DFT results

* orthorhombic Co3Fe (Pmmm), -2% uniaxial strain along [010]: EAM (force field) energy relative to the unstrained cell 0.808 meV/atom, uniaxial stress, positive in tension -0.956 GPa
* PbSi5N8 (R-3m), -1.5% biaxial strain in the (0001) plane: SevenNet-l3i5 (machine-learned potential) energy relative to the unstrained cell 7.982 meV/atom, mean in-plane stress, positive in tension -9.091 GPa